The (11-20) surface of Be2YTaSi2 [P-3m1] (7.4 Å film) was studied in revPBE, where its work function equals 3.9 eV.
Within PET-MAD-S 1.6+D3(BJ) (machine-learned potential), an isolated sheet of ordered In0.5Ga0.5S0.5Se0.5 [R3m, rhombohedral] (1-layer) is found to have a cleavage energy of 0.3 J/m².